DSH gives the neutral Al_{P} defect in lacroixite (NaAlPO4F) (48-atom simulation cell) a calculated energy gap between occupied and unoccupied states of 5.390 eV, a total spin moment per cell of 2 μ_B and a maximum spin magnetic moment on a single atom of 0.821 μ_B.
r2SCAN+D3(BJ) predicts that TaMoS<sub>3</sub>Se (space group R3m) has a density of states within about 0.4 eV of the Fermi energy of 0.355 states/eV per atom.
DFT-r2SCAN gives Cd8S7Se (space group P3m1) a lattice parameter a of 4.189 angstrom and a length of lattice vector c of 27.26 angstrom.
DFT-r2SCAN gives a Ti<sub>Ta</sub> center in TaWMoP<sub>3</sub> (space group R3) (substitution level 1/4) a lattice parameter a of 5.647 angstrom, a length of lattice vector c of 9.654 angstrom, an average distance from the impurity site to the 6 nearest atoms of 2.461 angstrom and a per-atom volume change ΔV/V<sub>0</sub> of -0.402 %.
DD-r2SCANH gives a neutral V<sub>Se</sub> center (site 2 of 4) in Se<sub>2</sub>S (space group P1) (periodic cell with 36 atoms) a calculated max. energy gap near E<sub>F</sub> of 2.323 eV and a calculated energy gap between occupied and unoccupied states of 2.323 eV.
optB88-vdW gives a sheet of ordered SnS<sub>0.5</sub>Se<sub>1.5</sub> (space group P-1) (2L) an electron affinity χ of 5.5 eV.
MACE-MPA-0 (machine-learned potential) gives a Cr<sub>Mn</sub> center in Hf<sub>2</sub>MnRh (space group P4/mmm) (substitution level 1/8) a substitution energy E<sub>sub</sub> of 0.6 eV.
r2SCAN+rVV10 gives the (110) surface of Zr4RuRh (space group P4/mmm) (9.3 Å film) a density of states within about 0.2 eV of the Fermi energy of 0.875 states/eV per atom.
optB88-vdW predicts that a neutral V<sub>Pd</sub> center in Ca<sub>2</sub>Pd<sub>2</sub>Cu (space group Immm) (periodic cell with 30 atoms) has a density of states within about 0.4 eV of the Fermi energy of 0.389 states/eV per atom.
DFT-HSE06 predicts that the (110) surface of Y4HfN5 (space group I4/m) (16.0 Å film) has an electron work function of 1.9 eV.
optB88-vdW predicts that the (11-20) surface plane of TiTaC (space group P3m1) (7.6-Å-thick slab) (remark: doubtful: it includes the strain energy of another functional's geometry) has a surface formation energy of 3.3 J/m2.
optPBE-vdW predicts that the (100) surface plane of RhCo<sub>2</sub> (space group P4/nmm) (6.5-Å-thick slab) (remark: doubtful: it includes the strain energy of another functional's geometry) has a surface formation energy of 2.4 J/m2.
DFT-r2SCAN gives the (11-20) surface plane of Nb<sub>2</sub>SC MAX phase (space group P6<sub>3</sub>/mmc) (6.5-Å-thick slab) a surface formation energy of 2.1 J/m2.
DFT-r2SCAN predicts that a Re<sub>Si</sub> center in zinc-blende Si<sub>0.5</sub>Ge<sub>0.5</sub> (space group F-43m) (substitution level 1/27) has a lattice parameter a of 5.551 angstrom, an average distance from the impurity site to the 4 nearest atoms of 2.415 angstrom and a per-atom volume change ΔV/V<sub>0</sub> of 0.302 %.
DFT-HSE06 gives a Pb<sub>Sn</sub> center in In<sub>6</sub>Sn (space group R-3) (substitution level 1/5) (remark: doubtful) a density of states within about 0.4 eV of the Fermi energy of 0.471 states/eV per atom.
DFT-r2SCAN predicts that the (100) surface plane of Al<sub>4</sub>PAs<sub>2</sub>Sb (space group I-42m) (11.5-Å-thick slab) has a surface formation energy of 1.2 J/m2.
TASK predicts that the (100) surface plane of TlSbF<sub>6</sub> (space group C2/m) (11.4-Å-thick slab) has a calculated lowest direct band-gap energy E<sub>dir</sub> of 5.705 eV.
DFT-PBEsol gives a neutral V<sub>Ga</sub> center in Zr<sub>4</sub>AuGaN<sub>2</sub> (space group P-6m2) (32-atom cell, μ<sub>i</sub> = μ<sub>i</sub>(pure element)) an energy of formation of 3.0 eV.
OFR2 gives VNi<sub>5</sub> (space group Cmmm) (remark: doubtful: it includes the strain energy of another functional's geometry) an E<sub>f</sub> of -0.2 eV per atom.
PBEsol+DMFT gives Mn<sub>2</sub>Ni<sub>3</sub>Si (space group P6<sub>3</sub>/mmc) a largest persistent d-electron local moment in the paramagnet of 3.611 μ_B and a highest instantaneous on-site magnetic moment of the d electrons of 3.756 μ_B.
DFT-PBEsol predicts that an Ir<sub>Al</sub> center in Rh2O3(II)-type Al<sub>2</sub>O<sub>3</sub> (substitution level 1/16) has a substitution energy E<sub>sub</sub> of 7.2 eV.
DFT-r2SCAN predicts that the (100) surface plane of Ir<sub>4</sub>Ni<sub>5</sub> (space group I4/mmm) (7.8-Å-thick slab) has an average nearest-neighbor distance of 2.474 angstrom, a distance between the top and bottom atomic planes of the slab of 6.329 angstrom and a minimum nearest-neighbour distance of 2.407 angstrom.
DFT-r2SCAN predicts that a neutral Pd<sub>Zn</sub> center in Ti<sub>2</sub>PdCu<sub>2</sub>Zn<sub>2</sub> (space group R-3m) (28-atom cell, μ<sub>i</sub> = μ<sub>i</sub>(pure element)) has an energy of formation of 0.0 eV.
AM05 gives a Cd<sub>Al</sub> center (next to 2 Co, 2 Ni and 4 Pt) in CoPt<sub>3</sub>Ni<sub>2</sub>Al<sub>6</sub> (space group C2/m) (substitution level 1/12) (remark: not the ground state) a density of states within about 0.4 eV of the Fermi energy of 0.459 states/eV per atom, a spin polarization near E<sub>F</sub> of -9.92 %, a total spin moment per cell of 1.672 μ_B and a maximum spin magnetic moment on a single atom of 0.758 μ_B.
DFT-HSE06 gives a neutral V<sub>Pd</sub> center in SrCa<sub>8</sub>Pd<sub>6</sub> (space group R-3) (periodic cell with 30 atoms) a density of states within about 0.4 eV of the Fermi energy of 0.405 states/eV per atom.
HISS predicts that the (001) surface of Sr2Sc2O5 (space group C2/m) (11.1 Å film) has a calculated energy band gap of 5.3 eV.
r2SCAN-L predicts that NaTlSbCl6 (space group P312) has a density of states within about 0.4 eV of the Fermi energy of 0.292 states/eV per atom.
DFT-r2SCAN gives a Sb<sub>S</sub> center (5-fold site) in BaLaAgS<sub>3</sub> (space group Cmcm) (substitution level 1/18) a substitution energy E<sub>sub</sub> of 3.2 eV.
mBEEF gives HfNiSiGe (space group Pm) a density of states within about 0.4 eV of the Fermi energy of 0.261 states/eV per atom.
SG4 predicts that the (010) surface of Cs2BaI4 (space group C2/m) (7.6 Å film) has an electron affinity χ of 2.0 eV.
r2SCAN+D4 predicts that the (001) surface plane of Sr<sub>3</sub>SiO (space group Pnma) (14.1-Å-thick slab) has an electron affinity χ of 1.5 eV.
optB86b-vdW predicts that the (101) surface plane of La<sub>2</sub>Cu<sub>2</sub>Ga (space group P4/mbm) (3.5-Å-thick slab) has an electron work function of 2.9 eV.